With r²SCAN, we obtain for MoNb<sub>2</sub>W<sub>5</sub> [Cmcm, no. 63] a theoretical density of 15.26 g/cm³, a mean nearest-neighbour (NN) spacing of 2.758 Å, an a of 6.400 Å, a cell length b of 12.79 Å, a lattice parameter c of 6.385 Å and an average nearest-neighbor distance around Mo (CN = 8) of 2.758 Å. Calculations on Cu3Au-type HfIr<sub>3</sub> with r²SCAN yield a theoretical density of 20.47 g/cm³, a mean nearest-neighbour (NN) spacing of 2.787 Å and an average nearest-neighbor distance around Hf (CN = 12) of 2.788 Å. With GGA-PBEsol, we obtain for Fe<sub>5</sub>MnNi<sub>6</sub> [Cm, no. 8] a theoretical density of 8.734 g/cm³, a mean nearest-neighbour (NN) spacing of 2.452 Å, an a of 8.632 Å, a cell length b of 4.966 Å, a lattice parameter c of 7.445 Å and a lattice parameter β (conventional cell) of 125.2 deg. Calculations on AgScSeSrTe<sub>2</sub> [Cmc2<sub>1</sub>, no. 36] with r²SCAN yield a theoretical density of 5.677 g/cm³, a mean nearest-neighbour (NN) spacing of 2.782 Å, an a of 4.219 Å, a cell length b of 14.35 Å, a lattice parameter c of 11.10 Å and an average nearest-neighbor distance around Te (CN = 3) of 2.884 Å.